PBEsol gives triclinic Al4Ga3InSb4As4 (space group P1) an InGa3Al4As8–InGa3Al4Sb8 mixing energy (C2 endmembers as reference) of 30.56 meV atom⁻¹.
HSE06 predicts that triclinic Al4Ga3InSb7As (space group P1) has an InGa3Al4As8–InGa3Al4Sb8 mixing energy (C2 endmembers as reference) of 9.485 meV atom⁻¹.